First-principles data

tetragonal ordered Hf0.25Ti0.75O2 in #121
functional: optB88-vdW
remark: doubtful: the cell and its end members may not have kept one structure
energy of mixing from HfO2 and TiO2 in the P42/nmc structure: -9.991 meV/atom